Calculated properties

rev-vdW-DF2//r2SCAN+rVV10 gives the reaction O-Hf(NEtMe)3* + H2 → O-HfH(NEtMe)2* + HNEtMe (co-reactant's ligand exchange; following O-H* + Hf(NEtMe)4 → O-Hf(NEtMe)3* + HNEtMe; the grafted Hf is bonded to one O and one OH of the surface) on α-cristobalite SiO<sub>2</sub>(101) surface with a single-silanol density of 4.9 nm⁻² (1.63 nm² cell) (remark: not checked against measurements) an E<sub>ads</sub> of the unreacted molecule (negative = bound) of -0.10 eV, a reaction energy from separated reactants to separated products of 1.05 eV, an energy of the separated products relative to the separated reactants, at the best site found of 0.92 eV, a product-complex energy relative to the separated reactants (products adsorbed, not yet desorbed) of 0.38 eV and a desorption energy E<sub>des</sub> (gaseous product) of 0.68 eV. rev-vdW-DF2//r2SCAN+rVV10 predicts that the reaction Si2H6(g) + H* → SiH3* + SiH4(g) (exchange with a surface group; the two bonds swap partners) at a surface Ge atom next to Ge on hydrogen-covered silicon (001) 2×1 surface (2.36 nm² cell) (remark: not checked against measurements) has an E<sub>ads</sub> of the unreacted molecule (negative = bound) of -0.34 eV, a reaction energy from separated reactants to separated products of -0.44 eV, a product-complex energy relative to the separated reactants (products adsorbed, not yet desorbed) of -0.66 eV and a desorption energy E<sub>des</sub> (gaseous product) of 0.22 eV. RPBE//r2SCAN+rVV10 gives the reaction H2O(g) → OH* + H* (dissociative adsorption) at neighbouring atoms of two dimers in one row (bare Si and bare Si) on otherwise H-passivated Si(001)-2×1 surface (2.36 nm² cell) (remark: not checked against measurements) an E<sub>ads</sub> of the unreacted molecule (negative = bound) of -0.42 eV and a reaction energy with the separated reactants as the zero of energy, to the product of -2.47 eV.